Calculated properties

At the PBE level, GaIn3O6 in #8 (+2.4% isotropic strain within the (001) plane) shows a mean electron mass of 0.17 electron masses.